Simulation summary

When Rh_6 on clean AlN(10-10) (most stable isomer lying flat on the surface) is calculated with r²SCAN+rVV10 (remark: the flat form isn't level), the r_min(Rh-Rh) within the cluster is 2.39 angstrom, the min. distance to a surface nitrogen atom is 1.98 angstrom, the net Bader charge of the cluster is -1.30 e, the net Hirshfeld spin moment of the cluster is 3.8 Bohr magnetons and the E_adh, frozen free-cluster reference (positive = bound) is 11.30 eV.

We ran r²SCAN+rVV10 on a 3-atom Rh nucleus on F-covered α-Al2O3(0001) with an areal density of 15.3 bridging F atoms per nm² (most stable isomer lying flat on the surface) (remark: the flat form may be barely stable, or a saddle) and found that its r_min(Rh-Rh) within the cluster is 2.34 angstrom, its min. distance to a surface fluorine atom is 3.35 angstrom, its net Bader charge of the cluster is 0.08 e, its net Hirshfeld spin moment of the cluster is 3.0 Bohr magnetons and its E_adh, frozen free-cluster reference (positive = bound) is 0.38 eV.

We ran r²SCAN+rVV10 on the Rh_3 cluster on α-cristobalite SiO2(101) (2.4 OSiMe3/nm², 2.4 OH/nm²) (most stable isomer lying flat on the surface) (remark: may include a change of the surface itself; an atom lies within the surface; the flat form isn't level) and found that its r_min(Rh-Rh) within the cluster is 2.37 angstrom, its min. distance to a surface hydrogen atom is 2.03 angstrom, its net Bader charge of the cluster is 0.10 e, its net Hirshfeld spin moment of the cluster is 3.0 Bohr magnetons and its E_adh, frozen free-cluster reference (positive = bound) is 2.22 eV.